Computed values

formula; symmetry; case; functional; computed minimum vertical band gap [eV]
AcLaS4; Cm; (010) surface, 12.9 Å film; SCAN; 2.255
PtSnS; Pca2_1; -; HSE12; 1.429